DFT results

| Crystal | Symmetry | Case | Functional | Remark | Isotropic ⁹¹Zr hyperfine coupling a [MHz] |
|---|---|---|---|---|---|
| monoclinic ZrO2 | P2_1/c | C(O)-Y(Zr) associate, charge 0, spin 1/2, on the O site with 3 Zr at a mean 2.09 Å, about C1 symmetry, nucleus: Zr with 7 O at 2.07 to 2.26 Å, 3.12 Å from the atom with the most spin | DD-PBE0 on HSE06 geometries | the isotropic part is numerically unsure by about 3 MHz; the isotropic part lacks core polarization | -8.25 |